Formula & System & Method & Remark & Transition level above valence band of In0.5Ga0.5As (0/-1) [eV] \\
\hline
interstitial O near the interface of Al2O3 on cation-terminated In0.5Ga0.5As(001) & 0.7 Å into the In0.5Ga0.5As from interface 2, the lower cation-terminated (001) face of In0.5Ga0.5As against Al2O3, bonded to 1 As + 1 In at charge +2, bonded to 1 Al + 1 Ga + 1 In at charge -2 & HISS & one site in one model; one charge is only metastable; includes a wider rearrangement of the stack; the defect moves or rebonds away from this site; not converged with the cell's size; its depth differs with its charge; the same calculation in HSE06 missed its lab check & 1.23 \\